{"formula": "GaAs(110) + 3.0 Cl/nm² (adsorbed on the bare surface)", "case": "reaction 1/2 Cl2(g) → Cl(surface), 1.35 nm² cell", "xc": "RPBE//r2SCAN+rVV10", "remark": "r2SCAN+rVV10 missed its lab check on metals; a rebuilt layer, which a real surface needn't reach", "mean reaction energy between zero coverage and this coverage [eV]": -1.56, "average reaction energy from 1.5 per nm² to this coverage [eV]": -1.85}
{"formula": "clean 4H-SiC(11-20) after uptake of 7.5 HBr/nm²", "case": "reaction HBr(g) → HBr(surface, split or whole), 1.07 nm² cell", "xc": "RPBE//r2SCAN+rVV10", "remark": "r2SCAN+rVV10 missed its lab check on metals", "mean reaction energy between zero coverage and this coverage [eV]": -2.47, "average reaction energy from 3.7 per nm² to this coverage [eV]": -2.13}
{"formula": "F-bearing fluorinated hexagonal La2O3(0001), restructured, after 6.7 HF/nm² have adsorbed", "case": "reaction HF(g) → HF(surface, split or whole), 1.20 nm² cell", "xc": "HSE06//r2SCAN+rVV10", "remark": "not checked against measurements; a rebuilt layer, which a real surface needn't reach", "mean reaction energy between zero coverage and this coverage [eV]": -1.48, "average reaction energy from 5.0 per nm² to this coverage [eV]": -1.48}
{"formula": "β-Si3N4(10-10) with 4.5 NH2 and 4.5 NH per nm², after adsorbing 4.5 HCl per nm²", "case": "reaction HCl(g) → HCl(surface, split or whole), 1.32 nm² cell", "xc": "RPBE//r2SCAN+rVV10", "remark": "not checked against measurements", "mean reaction energy between zero coverage and this coverage [eV]": -0.82, "average reaction energy from 3.0 per nm² to this coverage [eV]": -0.82}
{"formula": "Br-substituted m-WO3(001), initially bare, with 1.8 O per nm² removed and 2 Br added for each", "case": "reaction O(surface) + 2 HBr(g) → 2 Br(surface) + H2O(g), 1.08 nm² cell", "xc": "RPA@PBEsol//r2SCAN+rVV10", "remark": "not checked against measurements", "mean reaction energy between zero coverage and this coverage [eV]": -0.61}
{"formula": "bixbyite Y2O3(111), initially bare, in which S has replaced 6.2 O nm⁻²", "case": "reaction O(surface) + H2S(g) → S(surface) + H2O(g), 1.94 nm² cell", "xc": "rev-vdW-DF2//r2SCAN+rVV10", "remark": "not checked against measurements; a rebuilt layer, which a real surface needn't reach", "mean reaction energy between zero coverage and this coverage [eV]": 0.17, "average reaction energy from 4.6 per nm² to this coverage [eV]": 0.28}
{"formula": "ZrN(100) + 7.2 I/nm² (adsorbed on the bare surface)", "case": "reaction I(g) → I(surface), 0.84 nm² cell", "xc": "r2SCAN+rVV10", "remark": "not checked against measurements", "mean reaction energy between zero coverage and this coverage [eV]": -3.13}
{"formula": "Cl/diamond(100), coverage 7.9 Cl nm⁻², adsorbed on the clean 2×1 reconstruction with symmetric dimers", "case": "reaction Cl(g) → Cl(surface), 1.01 nm² cell", "xc": "HSE06//r2SCAN+rVV10", "remark": "r2SCAN+rVV10 missed its lab check on metals; r2SCAN+rVV10's magnetism here may be an artefact", "mean reaction energy between zero coverage and this coverage [eV]": -3.24}
{"formula": "tetragonal SrTiO3(001) surface with SrO termination, bare to begin with, plus 9.9 adsorbed HCl per nm²", "case": "reaction HCl(g) → HCl(surface, split or whole), 1.21 nm² cell", "xc": "rev-vdW-DF2//r2SCAN+rVV10", "remark": "not checked against measurements; a rebuilt layer, which a real surface needn't reach", "mean reaction energy between zero coverage and this coverage [eV]": -1.61, "average reaction energy from 7.4 per nm² to this coverage [eV]": -1.09}
{"formula": "initially bare Si(111), with adatoms and rest atoms (2×2), after adsorbing 1.3 F per nm²", "case": "reaction 1/2 F2(g) → F(surface), 1.53 nm² cell", "xc": "RPBE//r2SCAN+rVV10", "remark": "r2SCAN+rVV10 missed its lab check on metals", "mean reaction energy between zero coverage and this coverage [eV]": -4.36}
{"formula": "Mo(211) slab, initially bare, with S surface coverage of 4.1 atoms per square nanometre", "case": "reaction 1/2 S2(g) → S(surface), 0.97 nm² cell", "xc": "RPBE//r2SCAN+rVV10", "remark": "r2SCAN+rVV10 missed its lab check; r2SCAN+rVV10's magnetism here may be an artefact", "mean reaction energy between zero coverage and this coverage [eV]": -3.10, "average reaction energy from 2.1 per nm² to this coverage [eV]": -3.13}
{"formula": "initially bare GaN(10-10), after adsorbing 4.1 H per nm²", "case": "reaction 1/2 H2(g) → H(surface), 0.99 nm² cell", "xc": "r2SCAN+rVV10", "remark": "not checked against measurements", "mean reaction energy between zero coverage and this coverage [eV]": -1.01, "average reaction energy from 2.0 per nm² to this coverage [eV]": -1.07}
{"formula": "initially bare NbN(100) after replacing 5.2 N per nm² with O", "case": "reaction N(surface) + 1/2 O2(g) → O(surface) + 1/2 N2(g), 0.78 nm² cell", "xc": "r2SCAN+rVV10", "remark": "not checked against measurements; the slab may be too thin", "mean reaction energy between zero coverage and this coverage [eV]": -1.97}
{"formula": "Ag(111) slab, initially bare, with F surface coverage of 10.4 atoms per square nanometre", "case": "reaction HF(g) → F(surface) + 1/2 H2(g), 0.86 nm² cell", "xc": "RPBE//r2SCAN+rVV10", "remark": "r2SCAN+rVV10 missed its lab check; a rebuilt layer, which a real surface needn't reach", "mean reaction energy between zero coverage and this coverage [eV]": 0.71}
{"formula": "Rh(111) slab, initially bare, with O surface coverage of 4.0 atoms per square nanometre", "case": "reaction H2O(g) → O(surface) + H2(g), 0.75 nm² cell", "xc": "rev-vdW-DF2//r2SCAN+rVV10", "remark": "r2SCAN+rVV10 missed its lab check; r2SCAN+rVV10's magnetism here may be an artefact", "mean reaction energy between zero coverage and this coverage [eV]": 0.24}
{"formula": "initially bare AlN(10-10), after adsorbing 13.0 Cl per nm²", "case": "reaction HCl(g) → Cl(surface) + 1/2 H2(g), 0.93 nm² cell", "xc": "RPBE//r2SCAN+rVV10", "remark": "not checked against measurements; a rebuilt layer, which a real surface needn't reach", "mean reaction energy between zero coverage and this coverage [eV]": -0.06}
{"formula": "Br-exchanged Ge(100)-(2×1):H (one H per dimer atom) with 0.8 H per nm² converted to Br", "case": "reaction H(surface) + 1/2 Br2(g) → Br(surface) + 1/2 H2(g), 1.28 nm² cell", "xc": "rev-vdW-DF2//r2SCAN+rVV10", "remark": "r2SCAN+rVV10 missed its lab check on metals", "mean reaction energy between zero coverage and this coverage [eV]": -1.37}
{"formula": "Pd(111) slab, initially bare, with Cl surface coverage of 7.6 atoms per square nanometre", "case": "reaction Cl(g) → Cl(surface), 0.79 nm² cell", "xc": "rev-vdW-DF2//r2SCAN+rVV10", "remark": "r2SCAN+rVV10 missed its lab check; its electronic state is in doubt; r2SCAN+rVV10's magnetism here may be an artefact", "mean reaction energy between zero coverage and this coverage [eV]": -2.88}
{"formula": "Co(0001) slab, initially bare, with Cl surface coverage of 9.5 atoms per square nanometre", "case": "reaction 1/2 Cl2(g) → Cl(surface), 0.63 nm² cell", "xc": "rev-vdW-DF2//r2SCAN+rVV10", "remark": "r2SCAN+rVV10 missed its lab check", "mean reaction energy between zero coverage and this coverage [eV]": -1.94, "average reaction energy from 6.3 per nm² to this coverage [eV]": -1.11}
{"formula": "initially bare α-quartz SiO2(0001), closed by siloxane bridges, after replacing 0.7 O per nm² by S", "case": "reaction O(surface) + H2S(g) → S(surface) + H2O(g), 1.44 nm² cell", "xc": "HSE06//r2SCAN+rVV10", "remark": "not checked against measurements", "mean reaction energy between zero coverage and this coverage [eV]": 1.67}
{"formula": "initially bare Nb(110), after adsorbing 1.1 F per nm²", "case": "reaction F(g) → F(surface), 0.92 nm² cell", "xc": "RPBE//r2SCAN+rVV10", "remark": "r2SCAN+rVV10 missed its lab check", "mean reaction energy between zero coverage and this coverage [eV]": -5.29}
{"formula": "InP(110) + 2.7 Br/nm² (adsorbed on the bare surface)", "case": "reaction 1/2 Br2(g) → Br(surface), 1.47 nm² cell", "xc": "RPBE//r2SCAN+rVV10", "remark": "r2SCAN+rVV10 missed its lab check on metals; a rebuilt layer, which a real surface needn't reach", "mean reaction energy between zero coverage and this coverage [eV]": -1.33, "average reaction energy from 1.4 per nm² to this coverage [eV]": -1.62}
{"formula": "asymmetric-dimer Si0.5Ge0.5(100)-p(2×2) dosed from the pristine state to 8.2 adsorbed H per nm²", "case": "reaction 1/2 H2(g) → H(surface), 1.23 nm² cell", "xc": "HSE06//r2SCAN+rVV10", "remark": "r2SCAN+rVV10 missed its lab check on metals; a rebuilt layer, which a real surface needn't reach; one random arrangement of the alloy", "mean reaction energy between zero coverage and this coverage [eV]": -0.68, "average reaction energy from 6.5 per nm² to this coverage [eV]": -0.02}
{"formula": "rearranged form of fluorinated α-Al2O3(1-102), with terminal F and bridging F, after replacing 3.3 O per nm² by 2 F each", "case": "reaction O(surface) + F2(g) → 2 F(surface) + 1/2 O2(g), 1.22 nm² cell", "xc": "r2SCAN+rVV10", "remark": "not checked against measurements; a rebuilt layer, which a real surface needn't reach", "mean reaction energy between zero coverage and this coverage [eV]": -4.93}